First-principles data

Formula, Space group, Method, Formation energy from the elements [eV atom⁻¹]
hexagonal Zr3Co2Sn3, P-62m, PET-OMat-S (machine-learned potential), -0.44